Q: What does r²SCAN+SOC give for scandium-site vanadium in trigonal Sc2C [P-3m1] (1-in-18 replacement)?
A: The density of electronic states g(E) within roughly 0.4 eV on either side of the Fermi level is 0.820 states/eV per atom.

Task: estimate the DFT-LDA result for chromium-site vanadium in cubic ZnAgCr4S8 [F-43m] (25% V substitution).
Answer: density of electronic states g(E) within roughly 0.4 eV on either side of the Fermi level 0.447 states/eV per atom, degree of spin polarisation around E_F 77.54 %, total spin moment m_s of the cell 9.9 μ_B and maximum site-projected spin moment 2.571 μ_B

Q: What does DFT (PBEsol) give for copper-site silver (Ag_Cu) in cubic Cu6LuO8 [Fm-3m] (8.33% Ag substitution)?
A: The density of electronic states g(E) within roughly 0.4 eV on either side of the Fermi level is 0.449 states/eV per atom.

Task: estimate the TM result for gold-site hafnium (Hf_Au) in purple plague (Al2Au) [Fm-3m] (12.5% Hf substitution) (remark: doubtful: the k-mesh, or the interpolation on it, may be too coarse).
Answer: density of electronic states g(E) within roughly 0.4 eV on either side of the Fermi level 0.317 states/eV per atom

Task: estimate the r²SCAN+SOC result for NbPt6Ga [P4/mmm].
Answer: density of electronic states g(E) within roughly 0.4 eV on either side of the Fermi level 0.398 states/eV per atom

Task: estimate the r2SCAN meta-GGA result for tetragonal AuPd5Mg2Ca4As8 [P-42m] (well-separated dopants).
Answer: density of electronic states g(E) within roughly 0.4 eV on either side of the Fermi level 0.337 states/eV per atom and E(pair) − E(isolated defects) 0.012 eV

Q: What does TASK give for antimony-site tin (Sn_Sb) in tetragonal Ni2CoSb [P4/mmm] (12.5% Sn substitution)?
A: The density of electronic states g(E) within roughly 0.4 eV on either side of the Fermi level is 0.889 states/eV per atom.

Q: What does DFT (PBEsol) give for monoclinic CoAl4 [C2/m]?
A: The density of electronic states g(E) within roughly 0.4 eV on either side of the Fermi level is 0.344 states/eV per atom.

Task: estimate the r²SCAN+D3(BJ)-ATM result for Ba2GaTe4 [P21/m] (remark: doubtful).
Answer: density of electronic states g(E) within roughly 0.4 eV on either side of the Fermi level 0.035 states/eV per atom

Q: What does r²SCAN+SOC give for niobium-site gold (Au_Nb) in D022 Al3Nb (1-in-9 replacement)?
A: The density of electronic states g(E) within roughly 0.4 eV on either side of the Fermi level is 0.197 states/eV per atom.

Task: estimate the LDA (VWN) result for a neutral palladium-site vacancy (v_Pd) in tetragonal CuPdV3 [I4mm] (supercell of 25 atoms).
Answer: density of electronic states g(E) within roughly 0.4 eV on either side of the Fermi level 0.953 states/eV per atom

Task: estimate the r2SCAN meta-GGA result for a neutral iridium-on-gallium antisite (Ir_Ga) in cubic GaIr7 [Fm-3m] (supercell of 32 atoms).
Answer: density of electronic states g(E) within roughly 0.4 eV on either side of the Fermi level 0.766 states/eV per atom